| Formula | Symmetry | System | Theory | Remark | Result |
|---|---|---|---|---|---|
| orthorhombic NbW$_{2}$MoS$_{8}$ | No. 25 | +2% biaxial strain in the (010) plane | DFT-LDA | - | volume per atom 17.7 Å³/atom |
| monoclinic Ti$_{6}$C$_{5}$N | No. 12 | - | optB88-vdW | doubtful: it includes the strain energy of another functional's geometry | E$_{f}$ -1.17 eV/atom |
| orthorhombic WSnS$_{2}$Te$_{2}$ | No. 44 | +1% biaxial strain in the (100) plane | DFT (PBEsol) | - | average DOS within approximately ±0.4 eV of the Fermi level 0.449 states/eV per atom; ΔE vs. the undeformed cell 0.565 meV per atom; mean in-plane stress (negative in compression) 0.382 GPa |
| trigonal IrNi$_{7}$Si$_{4}$ | No. 164 | - | DFT (PBE) | - | a-axis length 3.931 Å; c 10.18 Å; crystallographic density D$_{x}$ 8.721 g cm⁻³; mean NN distance 2.348 Å |
| orthorhombic HgBe$_{3}$S$_{2}$Se$_{2}$ | No. 25 | -1% biaxial strain in the (010) plane | DFT (PBEsol) | - | calculated lowest direct band-gap energy E$_{dir}$ 1.462 eV |
| tetragonal SrMgTi$_{2}$O$_{6}$ | No. 121 | - | MACE-MPA-0 (machine-learned potential) | - | volume per atom 11.4 Å³/atom |
| cubic V$_{2}$WMo | No. 225 | - | vdW-DF | - | average DOS within approximately ±0.2 eV of the Fermi level 0.755 states/eV per atom; mean Fermi speed 5.927 10⁵ m/s; Voigt–Reuss–Hill shear modulus 62.58 GPa; Young's modulus (Voigt–Reuss–Hill average) 171.8 GPa; single-crystal elastic constant C11 358.1 GPa; single-crystal elastic constant C12 158.8 GPa |
| CdCl2-type CoCl$_{2}$ | No. 166 | +0.8% uniaxial strain along [11-20] | rVV10 | - | lowest optical-branch frequency at the BZ center (negative for an imaginary mode) 150.5 1/cm |